DFT results

monoclinic HfO2 (P2_1/c), complex formed by a lutetium-on-hafnium substitution and a lutetium-on-hafnium substitution, charge -1, spin 1/2, about C1 symmetry, nucleus: Lu with 7 O at 2.15 to 2.32 Å, part of the defect, 2.3 Å from the atom with the most spin
functional: HSE06
remark: this charge is never the stable one; the isotropic part lacks core polarization
principal hyperfine value of Lu-175, smallest in magnitude: -27.6 MHz
principal ¹⁷⁵Lu hyperfine value (middle in size): -29.0 MHz
principal ¹⁷⁵Lu hyperfine value (largest in size): -30.7 MHz